Computed values

With DFT-r2SCAN, we obtain for an ordered alloy with Y on 1 of 6 Al sites in AlN (P6_3mc) (wurtzite-type, uncharged Al5YN6 cell in space group P31m, [0001] tensile loading with all other stresses relaxed to zero) a bond distance r_Al–N (bond with the largest elongation, ε_tensile = 0%) of 1.907 Å, a bond distance r_Al–N (bond with the largest elongation, ε_tensile = 1%) of 1.917 Å, a bond distance r_Al–N (bond with the largest elongation, ε_tensile = 2.5%) of 1.934 Å, a bond distance r_Al–N (bond with the largest elongation, ε_tensile = 5%) of 1.969 Å, a bond distance r_Al–N (bond with the largest elongation, ε_tensile = 7.5%) of 2.012 Å and a bond distance r_Al–N (bond with the largest elongation, ε_tensile = 10%) of 2.068 Å.